| crystal | symmetry | system | method | remark | surface energy per unit area [J/m^2] |
|---|---|---|---|---|---|
| Rb2PdF6 (rubidium palladium fluoride) | Fm-3m, #225 | (111) surface, 14.8 Å thick | rev-vdW-DF2 | doubtful: it includes the strain energy of another functional's geometry | 0.19 |
| PtAgCu2 intermetallic | P4/mmm, #123 | (110) surface, 5.9 Å thick | r2SCAN+SOC | doubtful: it includes the strain energy of another functional's geometry | 1.64 |
| Sr3Zn2Sn2 intermetallic | Immm, #71 | (010) surface, 12.0 Å thick | HSE | doubtful: it includes the strain energy of another functional's geometry | 0.81 |
| Ti2ZnAl3 intermetallic | P63/mmc, #194 | (10-10) surface, 8.9 Å thick | GGA-PBEsol | - | 1.79 |